Simulation summary

Formula; Space group; System; Functional; Remark; Surface energy per unit area [J/m²]
Bi2Si2O7(101); #14; -; r2SCAN meta-GGA; perhaps lowered by a distortion; 0.7
Y2Ir2Ga(112); #71; -; r2SCAN meta-GGA; -; 1.3
Gd3Pd4Si4(100); #71; -; r²SCAN+rVV10; -; 1.6
Ta2NbRu(211); #225; -; r2SCAN meta-GGA; -; 3.0
Zr5AlSn3(11-22); #193; -; r2SCAN meta-GGA; -; 1.6
Ra5Ga6O14(110); #36; -; r2SCAN meta-GGA; -; 0.7
Ag24S8ClF7(10-11); #146; -; r2SCAN meta-GGA; -; 0.3
Ti12Sn3O30(NO2); C2; (011) surface; r2SCAN meta-GGA; -; 0.9
Ca5Ge3O11(01-1); #2; -; r²SCAN+rVV10; -; 0.9
BaRuGa3(100); #221; -; r2SCAN meta-GGA; -; 0.9
Hf3Pd3Al2(100); #12; -; r2SCAN meta-GGA; -; 1.7
Lu3C2Sb(10-12); #194; -; r2SCAN meta-GGA; -; 1.4
C6N4; P21/c; (110) surface; r²SCAN+rVV10; -; 0.2
Ti3Mn2Rh(0001); #164; -; r2SCAN meta-GGA; -; 2.4
Sr2MgTeO6; C2/m; (010) surface; r²SCAN+rVV10; -; 1.6
MgGa2Te2Se2(120); #5; -; r²SCAN+rVV10; -; 0.6
Rb2HgSnTe4(100); #121; -; r2SCAN meta-GGA; -; 0.2
MgAlSi; Pnma; (101) surface; DFT (PBEsol); -; 0.8
Dy2MgSi2(221); #127; -; r2SCAN meta-GGA; -; 1.5
Cu2ZnSiSe3S(001); #8; -; r2SCAN meta-GGA; may be polar; 1.0
Ta4Nb2C5(10-1); #12; -; r2SCAN meta-GGA; -; 2.0
DyRhO3(021); #62; -; r2SCAN meta-GGA; -; 2.0
YAlO3(121); #62; -; r²SCAN+rVV10; -; 1.9
LiDy2Ir2(001); #71; -; r2SCAN meta-GGA; -; 1.5
CaTa2Ru3(001); #123; -; r2SCAN meta-GGA; -; 1.1
Zr2Zn2In(100); #127; -; r2SCAN meta-GGA; -; 1.8
NbVO5(102); #129; -; r2SCAN meta-GGA; -; 0.5
Cd4BeSe5(121); #82; -; r²SCAN+rVV10; may be polar; 0.7
V5Si3; I4/mcm; (112) surface; DFT (PBEsol); -; 2.7
Ni2B(112); #140; no spin; RPBE; -; 2.0
Ho5ZnIn4; P4/mmm; (112) surface; r2SCAN meta-GGA; -; 1.1
PtTe(111); #84; -; r²SCAN+rVV10; -; 1.0